With r²SCAN, we obtain for Y2Ni2Al (Immm, orthorhombic) a cell volume per atom of 18.7 A^3/atom.
With GGA-PBEsol, we obtain for Sr3ZnO4 (Amm2, orthorhombic) a lowest zone-centre optic mode frequency (negative when imaginary) of 32.13 cm-1, an energy at which optical absorption first reaches 10 per micrometre of 3.063 eV, a 589 nm reflectivity of 13.67 %, a refractive index at 589 nm of 2.168, an optical constant k at λ = 589 nm of 0.092 and a refractive index at 193 nm of 1.706.
Calculations on TaHfW4 (C2/m, monoclinic) with PET-MAD-S 1.6 (machine-learned potential) yield an isotropic shear modulus μ (Hill approximation) of 94.30 GPa, a Young's modulus (Voigt–Reuss–Hill average) of 242.6 GPa, a VRH Poisson's ratio of 0.286, a speed of sound (longitudinal, polycrystalline) of 4.203 km/s, a transverse wave speed cT in a polycrystalline solid of 2.300 km/s and a Debye temperature (elastic) of 297.0 K.
With rev-vdW-DF2, we obtain for ZnAl2HfN4 (Pm) (remark: doubtful: it includes the strain energy of another functional's geometry) a formation energy from the elements of -1.33 eV atom⁻¹.
Calculations on gadolinium scandate (P63/mmc, hexagonal) with MACE-MPA-0 (machine-learned potential) yield a formation energy from the elements of -3.65 eV atom⁻¹.
Calculations on Cs2LiNF6 (Fm-3m, cubic) (at 3 GPa) with PET-OMat-S (machine-learned potential) yield a lowest zone-centre optic mode frequency (negative when imaginary) of -330.7 cm-1.
Calculations on InAl3P4 (P-4m2, tetragonal) with HSE yield a calculated electronic band gap of 2.25 eV.
With SCAN, we obtain for Pb2GeSiP4 (I-4, tetragonal) (on the lattice of Hg2GeSiP4) a DOS near EF (about ±0.2 eV) of 0.249 states/eV per atom.
Calculations on K2NiPbO4 (P2/m, monoclinic) with GGA-PBEsol yield a largest on-site spin moment of 1.547 Bohr magnetons.
Calculations on NbMo (R-3m, rhombohedral) with DFT-LDA yield a cell volume per atom of 16.5 A^3/atom.
With r²SCAN, we obtain for ZrMo2Se4Te2 (Cm, monoclinic) (+3% biaxial strain in the (010) plane) a calculated electronic band gap of 0.00 eV.
With GGA-PBEsol, we obtain for Ge10SiC (Cm, monoclinic) a cell volume per atom of 20.5 A^3/atom.